Simulation summary

Formula  Functional  Result
O migration along the Si⁰–Si¹⁺–O path at the Si(001)/SiO2 interface (model A, entry 16, Si–Si bond length 2.34 Å, Si–O–Si bond angle 139°)  HSE06 (CP2K, on a learned potential's structure, mesh: 2)  formation energy referenced to the atom in crystalline Si -0.33 eV
Si hopping along Si⁰-Si²⁺-O at a Si(001)/SiO2 interface, model A (entry 20: Si-Si 2.36 Å, Si-O-Si 139°)  r2SCAN (VASP, on a learned potential's structure, mesh: 2)  formation energy referenced to the atom in crystalline Si 4.71 eV
Sb migration along the Si⁰–Si²⁺–O path at a thick Si(001)/SiO2 interface (model C, entry 30, Si–Si bond length 2.33 Å, Si–O–Si bond angle 141°)  r2SCAN (VASP, on a learned potential's structure, mesh: 2)  formation energy referenced to the atom in crystalline Si 3.52 eV
a-SiO2 with one VO and As migrating via Si³⁺–O–Si⁴⁺ (crossing no. 1, θ(Si–O–Si) = 115°, ε = -0.1%)  HSE06 (VASP, on relaxed structures, arrangements: 3)  formation energy referenced to the atom in crystalline Si 2.48 eV
B hopping along O-Si⁴⁺-O in amorphous SiO2, model A (around 1: Si-O-Si 119° and 138°)  HSE06 (CP2K, on relaxed structures)  formation energy referenced to the atom in crystalline Si 2.49 eV
Ge jump along the O-Si⁴⁺-O unit around site 8 (Si-O-Si bond angles of 127° and 136°) in model D of the Si(110)-SiO2 interface  r2SCAN (CP2K, relaxed, basis: TZVP, cutoff ry: 1400, spin orbit: False)  formation energy referenced to the atom in crystalline Si 4.07 eV
S hopping along Si³⁺-O-Si⁴⁺ at a Si(111)/SiO2 interface, model E (across 45: Si-O-Si 151°)  DFT-HSE06  formation energy referenced to the atom in crystalline Si 1.13 eV; reaction energy ΔE for the diffusion step 0.580 eV; migration energy 1.06 eV
P hopping along Si²⁺-O-Si²⁺ at a Si(110)/SiO2 interface, model A (across 24: Si-O-Si 146°)  DFT-HSE06  formation energy referenced to the atom in crystalline Si 3.95 eV; reaction energy ΔE for the diffusion step 0.860 eV; migration energy 1.09 eV
lead jump along the O–Ge–O linkage, where germanium replaces Si⁴⁺, around site 1 in model A of the Si(111)–SiO2 interface (Si–O–Si bond angles 117° and 117°)  HSE06 (CP2K, on a learned potential's structure, auxiliary basis: admm-tz2p, spin orbit: False)  formation energy referenced to the atom in crystalline Si 0.25 eV
Se hopping along Si⁰-Si²⁺-O at a Si(001)/SiO2 interface, model A (entry 30: Si-Si 2.39 Å, Si-O-Si 141°)  DFT-HSE06  formation energy referenced to the atom in crystalline Si -0.31 eV; reaction energy ΔE for the diffusion step 0.950 eV; migration energy 2.04 eV
S jump along Si(0)–Si(II)–Ge (O replaced by Ge) in model B of the interface between Si(001) and SiO2 (case 45, Si–Si distance 2.33 Å, Si–O–Si angle 149°)  r2SCAN (VASP, on a learned potential's structure, mesh: 2)  formation energy referenced to the atom in crystalline Si 0.15 eV